DFT results

Q: What does r²SCAN give for FeIr3Al4 (P4/mmm) (remark: metallic, and in good metals electrons carry most of the heat)?
A: The Pugh's ratio B/G is 1.64, the longitudinal wave speed cL is 6.04 km/s, the transverse elastic wave velocity vt is 3.50 km/s, the vm is 3.89 km/s, the characteristic Debye temperature Θ is 493 K and the κph,min is 1.3 W/m·K.

Task: estimate the r2SCAN+rVV10 result for LaMnSe3 (P21/c, monoclinic).
Answer: Pugh's ratio B/G 2.31, longitudinal wave speed cL 3.70 km/s, transverse elastic wave velocity vt 1.94 km/s, vm 2.17 km/s, characteristic Debye temperature Θ 217 K and κph,min 0.47 W/m·K

Q: What does r²SCAN give for LaZr2Ag (P4mm) (remark: metallic, and in good metals electrons carry most of the heat)?
A: The Pugh's ratio B/G is 2.21, the longitudinal wave speed cL is 3.97 km/s, the transverse elastic wave velocity vt is 2.11 km/s, the vm is 2.36 km/s, the characteristic Debye temperature Θ is 240 K and the κph,min is 0.53 W/m·K.

Q: What does r²SCAN give for ordered Zr0.75Ti0.25Ru (Pmmm, orthorhombic) (remark: metallic, and in good metals electrons carry most of the heat)?
A: The Pugh's ratio B/G is 2.13, the longitudinal wave speed cL is 5.96 km/s, the transverse elastic wave velocity vt is 3.20 km/s, the vm is 3.57 km/s, the characteristic Debye temperature Θ is 417 K and the κph,min is 1.1 W/m·K.

Task: estimate the r²SCAN result for Sr2Mg17 (P63/mmc) (remark: metallic, and in good metals electrons carry most of the heat).
Answer: Pugh's ratio B/G 1.44, longitudinal wave speed cL 5.73 km/s, transverse elastic wave velocity vt 3.44 km/s, vm 3.80 km/s, characteristic Debye temperature Θ 384 K and κph,min 0.80 W/m·K

Q: What does r²SCAN give for Ti4IrN2 (Cmcm, orthorhombic) (remark: metallic, and in good metals electrons carry most of the heat)?
A: The Pugh's ratio B/G is 1.75, the longitudinal wave speed cL is 7.20 km/s, the transverse elastic wave velocity vt is 4.10 km/s, the vm is 4.56 km/s, the characteristic Debye temperature Θ is 587 K and the κph,min is 1.6 W/m·K.

Q: What does r²SCAN give for WNi9Ga2 (P4/mmm, tetragonal) (remark: metallic, and in good metals electrons carry most of the heat)?
A: The Pugh's ratio B/G is 2.17, the longitudinal wave speed cL is 5.85 km/s, the transverse elastic wave velocity vt is 3.12 km/s, the vm is 3.49 km/s, the characteristic Debye temperature Θ is 464 K and the κph,min is 1.3 W/m·K.

Task: estimate the r2SCAN+rVV10 result for CH5NaO6P2 (P21/c, monoclinic).
Answer: Pugh's ratio B/G 1.49, longitudinal wave speed cL 4.95 km/s, transverse elastic wave velocity vt 2.94 km/s, vm 3.26 km/s, characteristic Debye temperature Θ 450 K and κph,min 1.3 W/m·K

Task: estimate the r2SCAN+rVV10 result for BOS (P1).
Answer: Pugh's ratio B/G 1.99, longitudinal wave speed cL 5.18 km/s, transverse elastic wave velocity vt 2.84 km/s, vm 3.17 km/s, characteristic Debye temperature Θ 385 K and κph,min 1.0 W/m·K

Q: What does r²SCAN give for Mg2FeRh5B2 (P4/mbm, tetragonal) (remark: metallic, and in good metals electrons carry most of the heat)?
A: The Pugh's ratio B/G is 2.00, the longitudinal wave speed cL is 6.29 km/s, the transverse elastic wave velocity vt is 3.44 km/s, the vm is 3.84 km/s, the characteristic Debye temperature Θ is 490 K and the κph,min is 1.4 W/m·K.

Q: What does r²SCAN give for ZrFe4Sb (F-43m, cubic) (remark: metallic, and in good metals electrons carry most of the heat)?
A: The Pugh's ratio B/G is 2.08, the longitudinal wave speed cL is 5.53 km/s, the transverse elastic wave velocity vt is 2.99 km/s, the vm is 3.34 km/s, the characteristic Debye temperature Θ is 405 K and the κph,min is 1.1 W/m·K.

Q: What does r²SCAN give for YScNi2Ga2 (P-3m1, trigonal) (remark: metallic, and in good metals electrons carry most of the heat)?
A: The Pugh's ratio B/G is 2.39, the longitudinal wave speed cL is 5.06 km/s, the transverse elastic wave velocity vt is 2.62 km/s, the vm is 2.93 km/s, the characteristic Debye temperature Θ is 339 K and the κph,min is 0.87 W/m·K.

Task: estimate the r²SCAN result for Hf4ZrC4 (I4/m, tetragonal) (remark: metallic, and in good metals electrons carry most of the heat).
Answer: Pugh's ratio B/G 1.32, longitudinal wave speed cL 6.01 km/s, transverse elastic wave velocity vt 3.69 km/s, vm 4.07 km/s, characteristic Debye temperature Θ 503 K and κph,min 1.3 W/m·K

Q: What does r2SCAN+rVV10 give for As2Se (P-3m1, trigonal) (remark: metallic, and in good metals electrons carry most of the heat)?
A: The Pugh's ratio B/G is 1.59, the longitudinal wave speed cL is 3.64 km/s, the transverse elastic wave velocity vt is 2.13 km/s, the vm is 2.36 km/s, the characteristic Debye temperature Θ is 248 K and the κph,min is 0.55 W/m·K.

Task: estimate the r²SCAN result for Y4Ni4In (C2/m, monoclinic) (remark: metallic, and in good metals electrons carry most of the heat).
Answer: Pugh's ratio B/G 4.52, longitudinal wave speed cL 4.10 km/s, transverse elastic wave velocity vt 1.70 km/s, vm 1.92 km/s, characteristic Debye temperature Θ 210 K and κph,min 0.56 W/m·K

Q: What does r2SCAN+rVV10 give for C14H10CuN6O4 (Cc, monoclinic)?
A: The Pugh's ratio B/G is 3.57, the longitudinal wave speed cL is 4.04 km/s, the transverse elastic wave velocity vt is 1.83 km/s, the vm is 2.06 km/s, the characteristic Debye temperature Θ is 278 K and the κph,min is 0.88 W/m·K.

Q: What does r²SCAN give for MgNb2Ru3 (P4/mmm, tetragonal) (remark: metallic, and in good metals electrons carry most of the heat)?
A: The Pugh's ratio B/G is 1.84, the longitudinal wave speed cL is 5.83 km/s, the transverse elastic wave velocity vt is 3.28 km/s, the vm is 3.65 km/s, the characteristic Debye temperature Θ is 434 K and the κph,min is 1.1 W/m·K.

Q: What does r²SCAN give for K3Ge(OH)S3·H2O (P-1)?
A: The Pugh's ratio B/G is 1.81, the longitudinal wave speed cL is 3.81 km/s, the transverse elastic wave velocity vt is 2.15 km/s, the vm is 2.39 km/s, the characteristic Debye temperature Θ is 265 K and the κph,min is 0.63 W/m·K.

Task: estimate the r²SCAN result for Ni4GaSi (Pmc21, orthorhombic) (remark: metallic, and in good metals electrons carry most of the heat).
Answer: Pugh's ratio B/G 2.47, longitudinal wave speed cL 6.10 km/s, transverse elastic wave velocity vt 3.13 km/s, vm 3.50 km/s, characteristic Debye temperature Θ 469 K and κph,min 1.4 W/m·K

Task: estimate the r2SCAN+U result for Ni3Se4O10Cl2 (C2/m).
Answer: Pugh's ratio B/G 1.69, longitudinal wave speed cL 4.51 km/s, transverse elastic wave velocity vt 2.59 km/s, vm 2.88 km/s, characteristic Debye temperature Θ 350 K and κph,min 0.90 W/m·K

Task: estimate the r²SCAN result for Mg2Sc3VS8 (R-3m, rhombohedral).
Answer: Pugh's ratio B/G 2.72, longitudinal wave speed cL 6.45 km/s, transverse elastic wave velocity vt 3.20 km/s, vm 3.59 km/s, characteristic Debye temperature Θ 388 K and κph,min 0.94 W/m·K

Task: estimate the r²SCAN result for SrAgZn2Al (Imm2, orthorhombic) (remark: metallic, and in good metals electrons carry most of the heat).
Answer: Pugh's ratio B/G 2.44, longitudinal wave speed cL 4.05 km/s, transverse elastic wave velocity vt 2.09 km/s, vm 2.34 km/s, characteristic Debye temperature Θ 252 K and κph,min 0.60 W/m·K

Q: What does r²SCAN give for AgBiCu2F8 (I422, tetragonal)?
A: The Pugh's ratio B/G is 3.85, the longitudinal wave speed cL is 4.14 km/s, the transverse elastic wave velocity vt is 1.82 km/s, the vm is 2.05 km/s, the characteristic Debye temperature Θ is 257 K and the κph,min is 0.77 W/m·K.

Task: estimate the r²SCAN result for LaRhCu4 (Cmmm, orthorhombic) (remark: metallic, and in good metals electrons carry most of the heat).
Answer: Pugh's ratio B/G 2.48, longitudinal wave speed cL 4.74 km/s, transverse elastic wave velocity vt 2.43 km/s, vm 2.72 km/s, characteristic Debye temperature Θ 324 K and κph,min 0.85 W/m·K